DFT results

| crystal | symmetry | system | method | a-axis length [Å] | lattice parameter b [Å] | length of lattice vector c [Å] | ρ_calc [g cm⁻³] | mean distance to the closest neighbouring atom [Å] | minimum first-shell distance around Ge [Å] |
|---|---|---|---|---|---|---|---|---|---|
| yttrium pyrogermanate | C2/m | +1% isotropic strain within the (001) plane | hybrid DFT (HSE06) | 7.044 | 9.250 | 4.913 | 4.625 | 1.840 | 1.746 |